{"compound": "(101̄0) surface of LaCl₃", "system": "reaction La* + 3 Cl* + 3 HI(g) → La vacancy + LaI3(g) + 3 HCl(g) at a top La atom (originally bonded to 8 Cl), simulation cell with a 1.96 nm² cross-section parallel to the surface", "method": "RPBE//r²SCAN+rVV10", "remark": "r2SCAN+rVV10 missed its lab check on which materials etch", "overall reaction energy per atom removed [eV]": 2.37}
{"compound": "wurtzite AlN", "space_group": "P6₃mc, hexagonal", "system": "aluminum-site lithium, μ_tot(q = 0) = 2 μB, μ_tot(q = -1) = 1 μB", "method": "r2SCAN", "mass-weighted displacement ΔQ between the charge states (0/-1) [amu^½ Å]": 1.01, "largest displacement of an atom between the charge states (0/-1) [Å]": 0.13}
{"compound": "bare Si(100), with buckled dimers (p(2×2))", "system": "Cl atom (bonded to Si of the surface; one of 3 alike) of reacted NbCl5 (split into Cl2Nb (on Si) and 3 × Cl (on Si)), coverage 0.85 per nm²", "method": "r²SCAN ΔSCF on r²SCAN+rVV10 geometries", "remark": "not checked against measurements; other products may be lower", "core-level Cl 2p3/2 binding-energy shift (relative to Cl bonded to Nb in gaseous NbCl5, a mean over 5 such atoms) [eV]": -1.92, "initial-state part of the Cl 2p3/2 shift (relative to Cl bonded to Nb in gaseous NbCl5, a mean over 5 such atoms) [eV]": -0.55, "final-state (screening) part of the Cl 2p3/2 shift (relative to Cl bonded to Nb in gaseous NbCl5, a mean over 5 such atoms) [eV]": -1.37}
{"compound": "B1 MgO", "system": "oxygen vacancy defect neighboring magnesium-site boron, charge +3, atom: O with 1 B at 1.41 Å and 4 Mg at 2.18 to 2.26 Å, 1.4 Å from the defect", "method": "HSE06 ΔSCF on r²SCAN geometries", "remark": "such values missed their lab check", "core-level O 1s binding-energy shift (relative to the perfect crystal) [eV]": 3.17}
{"compound": "wurtzite-type Al₀.₇₅Sc₀.₂₅N with magnesium substituted on 4.17% and hafnium on 4.17% of the cation sites", "system": "σ = 0, Al₃₂Sc₁₂Hf₂Mg₂N₄₈ SQS (one configuration), homogeneous P reversal, wurtzite → h-BN-like → inverted wurtzite", "method": "r²SCAN+rVV10", "remark": "not checked against measurements", "switching barrier [meV per formula unit]": 87.4, "energy of the reversed state relative to the start, with the dopants left in place [meV per formula unit]": 11.8, "spontaneous polarization (half the charge switched along c) [μC/cm²]": 111.6}
{"compound": "Au", "space_group": "Fm-3m", "system": "Au migration by the vacancy mechanism, self-diffusion", "method": "r2SCAN", "relaxation volume (in the lowest state) [Å³]": -6.8, "relaxation volume (at the transition state) [Å³]": -3.6}
{"compound": "β-Si3N4(0001) with 6.0 NH2 and 6.0 NH per nm²", "system": "band of the symmetric N-H stretch of hydrogen-bonded NH2 bonded to Hf and Si (one mode per cell) at the reacting site before the step N-H* + N-HfCl3* → (N)2HfCl2* + HCl (earlier: HfCl4 binds at N-H and loses Cl as HCl), 1.5 nm² cell", "method": "r²SCAN+rVV10", "remark": "such values missed their lab check in r2SCAN+rVV10; rough for a hydrogen-bonded group", "anharmonic wavenumber (Morse estimate) [cm-1]": 3209}
{"compound": "amorphous InGaZnO4 with 6.9 OH per nm²", "system": "band of the antisymmetric Mo-O stretch of O bonded to Mo (one mode per cell) at the reacting site after the step O-H* + MoO2Cl2 → O-MoO2Cl* + HCl, 1.2 nm² cell", "method": "PBEsol", "remark": "one small patch, and a learned potential made the glass; the product may have lower forms", "mean length of the stretching bonds [Å]": 1.714}
{"compound": "otherwise clean GaAs(110)", "system": "reaction Cl* + H* → HCl(g) (recombinative desorption) at two bonded surface atoms (Ga-Cl and As-H), 1.35 nm² cell", "method": "transition-state theory on RPBE//r²SCAN+rVV10", "remark": "r2SCAN+rVV10 missed its lab check on barriers", "log10 of the rate constant of crossing the barrier in s⁻¹ (400 °C)": 4.1, "log10 of the rate constant of crossing the barrier in s⁻¹ (550 °C)": 5.7, "log10 of the rate constant of crossing the barrier in s⁻¹ (700 °C)": 6.9}
{"compound": "monoclinic ZrO₂", "system": "oxygen-site carbon neighboring oxygen-site carbon, charge -1, spin 1/2, on the O site with 4 Zr at a mean 2.21 Å and the O site with 3 Zr at a mean 2.09 Å, about C1 symmetry, nucleus: Zr with 6 O at 2.03 to 2.51 Å and 1 C at 2.26 Å, 2.26 Å from the atom with the most spin", "method": "PBEsol on HSE06 geometries", "remark": "not checked against measurements; this charge is never the stable one", "quadrupole coupling eQVzz/h of ⁹¹Zr [MHz]": 37.2}
{"compound": "Ir", "space_group": "Fm3̄m, cubic", "system": "randomly distributed W_Ir substitutional defects, N_defects/N_sites = 12.0/100, static ions, directional average", "method": "PBEsol + Kubo-Greenwood", "remark": "spin-orbit coupling, which is left out, would probably raise it", "residual resistivity [μΩ cm]": 28.1, "residual resistivity per defect concentration [μΩ cm per % of sites]": 2.3}
{"compound": "W(110), with half a layer of O in threefold hollows (2×1)", "system": "band of the Hf-O stretch of O bonded to Hf and two W (mixed with the W-O stretch of O bonded to Hf and two W; one mode per cell) at the reacting site after the step HfCl4 → HfCl3* + Cl*, 1.1 nm² cell", "method": "PBEsol", "remark": "the product may have lower forms", "mean length of the stretching bonds [Å]": 1.977}
{"compound": "hydroxylated α-cristobalite SiO₂(101) (single silanols, 4.9 OH/nm²)", "system": "band of the O-C stretch of CH3 bonded to O (the lower in wavenumber of 2 such; one mode per cell) at the reacting site after the step O-Hf(OMe)3* → O-HfH(OMe)2* + H2C=O (earlier: Hf(OMe)4 monomer binds at O-H and loses OMe as MeOH), cell covering 1.6 square nanometres", "method": "rev-vdW-DF2", "remark": "not checked against measurements; the product may have lower forms", "infrared intensity (per cell, field normal to the surface) [km/mol]": 5.0}
{"compound": "pristine Co(0001)", "system": "B atom (in BCl2; bonded to 2 Cl, and to 3 Co of the surface) of the adsorbed product of the step BCl3 → BCl2* + Cl*, adsorbed at an areal density of 1.19/nm²", "method": "RPBE ΔSCF on r²SCAN+rVV10 geometries", "remark": "not checked against measurements; the product may have lower forms", "core-level B 1s binding-energy shift (relative to B bonded to 3 Cl in gaseous BCl3, after adding the adsorbate-free surface's work function) [eV]": -4.60}
{"compound": "solid C24H43O5Sb (SMILES CC[O][Sb]12([O]C(C(C)(C)C)=CC(C(C)(C)C)=[O+]1)[O]C(C(C)(C)C)=C[C-](C(C)(C)C)[O]2)", "system": "molecular solid, space group C2/c, 4 f.u. per primitive cell, ordered approximation to the disordered crystal", "method": "rev-vdW-DF2", "density [g/cm³]": 1.341, "lattice constant along the unique axis [Å]": 11.593}
{"compound": "Ta₄N₅", "space_group": "I4/m, tetragonal", "system": "cadmium interstitial migration", "method": "RPBE on r²SCAN geometries", "remark": "not checked against measurements; a lower path may be missing", "migration barrier (along [001]) [eV]": 3.71, "upper bound on the migration barrier (in all three dimensions) [eV]": 4.69, "solution energy at the highest saddle (against bulk Cd) [eV]": 8.42}
{"compound": "pre-reactive complex for the oxidative addition reaction IrH(PF₃)₃ + NH₃ → IrH₂(NH₂)(PF₃)₃ in the gas phase", "system": "singlet spin state", "method": "PBE0-D3(BJ)//ωB97X-D3(BJ)", "remark": "not checked against measurements; strong spin-orbit coupling is left out", "enthalpy at 298 K relative to the separated reactants [kJ/mol]": -105.5}
{"compound": "sinoite (Si₂N₂O)", "system": "interstitial hydrogen atom neighboring a nitrogen-on-oxygen antisite, minimum-energy configuration at every charge state", "method": "HSE06", "remark": "the supercell may bias an open shell's anisotropy; a charge isn't stable at this strain; not checked against measurements", "transition level above the valence band top at +2% biaxial strain in the (001) plane (+1/0) [eV]": -0.045, "transition level above the valence band top at +1% strain under uniaxial stress along [100] (+1/0) [eV]": -0.034}
{"compound": "AuAl₂", "space_group": "Fm3̄m, cubic", "system": "iron diffusing by the vacancy mechanism, substituting for Al, as a complex with a vacant Al site", "method": "optB86b-vdW on r²SCAN geometries", "remark": "not checked against measurements; a lower path may be missing; activation energies built on it missed their lab check", "migration barrier (in all three dimensions) [eV]": 1.03, "top of the highest hop in which the guest moves (above the lowest guest-vacancy pair) [eV]": 0.99}
{"compound": "amorphous In-Ga-Zn oxide (In:Ga:Zn = 3:2:1)", "system": "O atom (neighbours Zn at 1.92 Å (which has 5 O), In at 2.14 Å (5 O), In at 2.28 Å (6 O), In at 2.44 Å (5 O)), defect-free, quenched sample 4, 1 eV broadening, energy scale calibrated to ZnO's measured peak", "method": "r²SCAN with a full core hole", "remark": "not checked against measurements; a learned potential made the glass", "peak cross-section of the O K-edge absorption (1st of 4 peaks) [Mb]": 1.07, "peak cross-section of the O K-edge absorption (2nd of 4 peaks) [Mb]": 0.91, "peak cross-section of the O K-edge absorption (3rd of 4 peaks) [Mb]": 0.51, "peak cross-section of the O K-edge absorption (4th of 4 peaks) [Mb]": 0.37}
{"compound": "an extra Ti atom in amorphous HfO2", "system": "charge +2, mean over cells' lowest sites", "method": "r2SCAN", "remark": "a learned potential made the glass; an electronic state is unsure", "Bader charge of Ti [e]": 1.73, "net spin moment [μB]": 1}
{"compound": "antipolar orthorhombic (Pbca) Hf0.5Zr0.5O2 with Ti on 12.5% of the cation sites", "system": "clamped to the polar phase's (111) plane at 0% biaxial strain, in its own lowest orientation, one quasi-random Hf14Zr14Ti4O64 cell", "method": "LDA", "remark": "not checked against measurements", "energy relative to the polar Pca21 film [meV per formula unit]": -12.2}
{"compound": "tetragonal (P42/nmc) HfO2 with Sr on 3.12% of the cation sites and W on 3.12% of the cation sites", "system": "stress-free, one quasi-random Hf30SrWO64 cell", "method": "r²SCAN+rVV10", "remark": "not checked against measurements; the tetragonal cell is distorted, and is tetragonal only on average", "shortest edge of the pseudocubic cell [Å]": 5.070, "middle edge of the pseudocubic cell [Å]": 5.081, "longest edge of the pseudocubic cell [Å]": 5.190}
{"compound": "a Si dangling bond (backed by two C and one O) near the interface of SiO2 on 3C-SiC(001)", "system": "0.8 Å into the 3C-SiC from interface 1, total charge 0, reaction: Si• + H2O → Si-OH + H", "method": "r²SCAN+rVV10", "remark": "one path at one site in one model; the bonds that change differ from those named; a higher saddle may be missing; more than one step, with one saddle converged; the products have a lower arrangement; not checked against measurements", "reverse barrier [eV]": 0.64}